Calculated properties

Calculations on the gas-phase dissociative ionization e⁻ + LaCl3(C2H4) → LaCl2(C2H4)⁺ + Cl + 2 e⁻ with r2SCAN-D4//ωB97X-D3(BJ) (remark: not checked against measurements) yield a thermochemical threshold energy at 0 K of 10.86 eV.

With ωB97M-V//ωB97X-D3(BJ), we obtain for the electron-induced dipolar dissociation of gaseous SiCl2(NH3) into Cl⁻ and SiCl(NH3)⁺ (remark: not checked against measurements) a thermochemical threshold energy at 0 K of 6.98 eV.

With ωB97M-V//ωB97X-D3(BJ), we obtain for the gas-phase dissociative ionization e⁻ + SiMe2(NH2)2 → SiMe2(NH2) + NH2⁺ + 2 e⁻ (remark: not checked against measurements) a thermochemical threshold energy at 0 K of 15.86 eV.

Calculations on electron-attachment-induced OH loss from gas-phase NbO2(OH) giving NbO2⁻ with ωB97M-V//ωB97X-D3(BJ) (remark: not checked against measurements; spin-contaminated) yield a thermochemical threshold energy at 0 K of 3.25 eV.

With r2SCAN-D4//ωB97X-D3(BJ), we obtain for the gas-phase dissociative ionization e⁻ + In(allyl)Me2 → InMe2 + allyl⁺ + 2 e⁻ (remark: not checked against measurements) a thermochemical threshold energy at 0 K of 10.10 eV.

With ωB97M-V//ωB97X-D3(BJ), we obtain for the GaBr2 + I⁻ channel of DEA to gaseous GaBr2I (remark: not checked against measurements) a thermochemical threshold energy at 0 K of -0.18 eV.

Calculations on electron-attachment-induced C2H4 loss from gas-phase ZrCl4(C2H4) giving ZrCl4⁻ with r2SCAN-D4//ωB97X-D3(BJ) (remark: not checked against measurements) yield a thermochemical threshold energy at 0 K of -1.32 eV.

With r2SCAN-D4//ωB97X-D3(BJ), we obtain for the gas-phase ion-pair formation e⁻ + FeCpCl(CO) → FeCl(CO)⁺ + Cp⁻ + e⁻ (remark: not checked against measurements; a ground state's spin is unsure) a thermochemical threshold energy at 0 K of 9.54 eV.

With B2GP-PLYP-D3(BJ)//ωB97X-D3(BJ), we obtain for the gas-phase dissociative ionization e⁻ + ZrCl4(OMe2) → ZrCl3(OMe2)⁺ + Cl + 2 e⁻ (remark: not checked against measurements) a thermochemical threshold energy at 0 K of 10.64 eV.

Calculations on the gas-phase DI channel e⁻ + SiH3Br → 2e⁻ + SiH2Br⁺ + H with PBE0-D3(BJ)//ωB97X-D3(BJ) (remark: not checked against measurements) yield a thermochemical threshold energy at 0 K of 11.53 eV.

With B2GP-PLYP-D3(BJ)//ωB97X-D3(BJ), we obtain for the gas-phase dissociative ionization e⁻ + ZrCl(OMe) → Zr(OMe)⁺ + Cl + 2 e⁻ (remark: not checked against measurements; a ground state's spin is unsure) a thermochemical threshold energy at 0 K of 11.08 eV.

Calculations on the gas-phase dissociative ionization e⁻ + PCl2(OEt) → PCl(OEt)⁺ + Cl + 2 e⁻ with r2SCAN-D4//ωB97X-D3(BJ) (remark: not checked against measurements) yield a thermochemical threshold energy at 0 K of 10.96 eV.

With PBE0-D3(BJ)//ωB97X-D3(BJ), we obtain for the gas-phase dissociative ionization e⁻ + TaF5(CO) → TaF5⁺ + CO + 2 e⁻ (remark: not checked against measurements) a thermochemical threshold energy at 0 K of 13.65 eV.

With CCSD(T)//ωB97X-D3(BJ), we obtain for the gas-phase ion-pair formation e⁻ + NEt2 → CH3CH2NCH2⁺ + CH3⁻ + e⁻ (parent molecule: diethylaminyl radical) (remark: not checked against measurements) a thermochemical threshold energy at 0 K of 9.84 eV.

With ωB97M-V//ωB97X-D3(BJ), we obtain for the HfH2 + Cl⁻ channel of DEA to gaseous HfH2Cl (remark: not checked against measurements; spin-contaminated) a thermochemical threshold energy at 0 K of 1.81 eV.

Calculations on the IrCl + Br⁻ channel of DEA to gaseous IrClBr with CCSD(T)//ωB97X-D3(BJ) (remark: not checked against measurements) yield a thermochemical threshold energy at 0 K of 0.19 eV.

Calculations on the electron-induced dipolar dissociation of gaseous SrH2 into H⁻ and SrH⁺ with B2GP-PLYP-D3(BJ)//ωB97X-D3(BJ) (remark: not checked against measurements) yield a thermochemical threshold energy at 0 K of 7.03 eV.

Calculations on the gas-phase dissociative ionization e⁻ + BH(OEt) → B(OEt)⁺ + H + 2 e⁻ with CCSD(T)//ωB97X-D3(BJ) (remark: not checked against measurements) yield a thermochemical threshold energy at 0 K of 11.12 eV.

With r2SCAN-D4//ωB97X-D3(BJ), we obtain for the gas-phase dissociative electron attachment e⁻ + MoCpF2 → MoCpF⁻ + F (remark: not checked against measurements; a ground state's spin is unsure) a thermochemical threshold energy at 0 K of 4.52 eV.

With ωB97M-V//ωB97X-D3(BJ), we obtain for the electron-induced dipolar dissociation of gaseous TeI4 into I⁻ and TeI3⁺ (remark: not checked against measurements) a thermochemical threshold energy at 0 K of 5.29 eV.

Calculations on the gas-phase dissociative ionization e⁻ + 4-FC6H4NH2 → C6H4F⁺ (SMILES Fc1cc[c]cc1) + NH2 + 2 e⁻ (parent molecule: 4-fluoroaniline) with B2GP-PLYP-D3(BJ)//ωB97X-D3(BJ) (remark: this method's mean absolute error is over its lab check's limit) yield a thermochemical threshold energy at 0 K of 12.93 eV.

Calculations on the gas-phase dissociative electron attachment e⁻ + ZnMe(OH) → ZnMe⁻ + OH with B2GP-PLYP-D3(BJ)//ωB97X-D3(BJ) (remark: not checked against measurements) yield a thermochemical threshold energy at 0 K of 3.59 eV.

With ωB97M-V//ωB97X-D3(BJ), we obtain for the gas-phase electron-impact dissociative ionization WF2(OH) + e⁻ → F⁺ + WF(OH) + 2e⁻ (remark: not checked against measurements; a ground state's spin is unsure) a thermochemical threshold energy at 0 K of 22.61 eV.

Calculations on O⁻ formation via the gas-phase ion-pair process LuO + e → O⁻ + Lu⁺ + e with r2SCAN-D4//ωB97X-D3(BJ) (remark: not checked against measurements) yield a thermochemical threshold energy at 0 K of 11.50 eV.

Calculations on the gas-phase dissociative ionization e⁻ + SiCl2(SMe) → SiCl2 + SMe⁺ + 2 e⁻ with ωB97M-V//ωB97X-D3(BJ) (remark: not checked against measurements) yield a thermochemical threshold energy at 0 K of 10.96 eV.

Calculations on electron-induced ion-pair dissociation of gaseous S2Cl2 into SCl⁺ and SCl⁻ (parent molecule: disulfur dichloride) with PBE0-D3(BJ)//ωB97X-D3(BJ) (remark: not checked against measurements) yield a thermochemical threshold energy at 0 K of 9.85 eV.

With ωB97M-V//ωB97X-D3(BJ), we obtain for the electron-induced dipolar dissociation of gaseous GeCl3(OAc) into Cl⁻ and GeCl2(OAc)⁺ (remark: not checked against measurements) a thermochemical threshold energy at 0 K of 7.33 eV.

With r2SCAN-D4//ωB97X-D3(BJ), we obtain for Rh–I bond scission on electron attachment to gas-phase RhI giving Rh⁻ and neutral I (remark: not checked against measurements; includes a large, rough spin-orbit shift; an atom's spin-orbit lowering may be too small) a thermochemical threshold energy at 0 K of 1.67 eV.

Calculations on the gas-phase dissociative ionization e⁻ + CF3CHFCF3 → i-C3F7 + H⁺ + 2 e⁻ (parent molecule: 1,1,1,2,3,3,3-heptafluoropropane) with B2GP-PLYP-D3(BJ)//ωB97X-D3(BJ) (remark: this method's mean absolute error is over its lab check's limit) yield a thermochemical threshold energy at 0 K of 17.84 eV.

With ωB97M-V//ωB97X-D3(BJ), we obtain for the gas-phase DI channel e⁻ + IrO2F → 2e⁻ + IrOF⁺ + O (remark: not checked against measurements; unsure, as CCSD(T) disagrees) a thermochemical threshold energy at 0 K of 14.61 eV.

Calculations on the gas-phase dissociative ionization e⁻ + PbOCl2 → PbOCl⁺ (rearranged) + Cl + 2 e⁻ with ωB97M-V//ωB97X-D3(BJ) (remark: not checked against measurements) yield a thermochemical threshold energy at 0 K of 9.89 eV.

With r2SCAN-D4//ωB97X-D3(BJ), we obtain for the gas-phase ion-pair formation e⁻ + SnCl3(NEt2) → SnCl2(NEt2)⁺ (as loosely held pieces) + Cl⁻ + e⁻ (remark: not checked against measurements) a thermochemical threshold energy at 0 K of 5.83 eV.